First-principles data

BaCaAg4S4 in C2/m by WC (remark: doubtful: it includes the strain energy of another functional's geometry) => mixing enthalpy with respect to P-3m1 CaAg2S2 and P-3m1 BaAg2S2 22.93 meV atom⁻¹